Calculations on a surface Ru atom (bonded to 9 Ru, and to F of the adsorbate; 1.2 Å below the adsorbate-free surface's top heavy atom; one of 2 alike) beside intact adsorbed WF6 on Ru(0001)-p(2×2)-O (θ = 1/4, hcp sites) (adsorbed at an areal density of 0.99/nm²) with RPBE ΔSCF on r²SCAN+rVV10 geometries (remark: its lab check passed, but had no case like this; partly dissociated, with a bond stretched by over 18%; a bond of the surface opens) yield a Ru 3d5/2 BE (vs. E_F, one-point calibration to experiment) of 279.89 eV and a ΔBE(Ru 3d5/2) vs. the substrate peak of -0.10 eV.
With r²SCAN ΔSCF on r²SCAN+rVV10 geometries, we obtain for a surface Ru atom (bonded to 6 Al and 4 Ru, and to N and Sn of the adsorbate; 0.2 Å above the adsorbate-free surface's top heavy atom; one of 2 alike) beside intact adsorbed Sn(NMe2)4 on bare (110) face of RuAl (adsorbed at an areal density of 1.00/nm²) (remark: its lab check passed, but had no case like this; partly dissociated, with a bond stretched by over 18%; its calibration, in a metal, may not carry over; at best metastable, as a reacted form is lower) a Ru 3d5/2 BE (vs. E_F, one-point calibration to experiment) of 279.12 eV.